DFT (PBE) predicts that Ti$_4$Co$_7$Si$_6$ (Im-3m, cubic) has a density of states within about 0.4 eV of the Fermi level of 0.456 states/eV per atom.
PBE+D3 gives CdZn3S2Se2 (P3m1) a mean electron effective mass of 0.12 m_e.
SevenNet-l3i5 (machine-learned potential) gives InAlO$_3$ (R-3c, rhombohedral) an elastic constant C44 of 86.59 GPa, a Poisson's ratio (Hill average) of 0.341, a longitudinal speed of sound in a polycrystal of 6.407 km/s, a transverse speed of sound in a polycrystal of 3.149 km/s and an elastic Debye temperature of 484.4 K.
DFT (PBE) predicts that CoAl (C2/m) (-2% biaxial strain in the (010) plane) has a net magnetic moment of 0.15 μB/atom.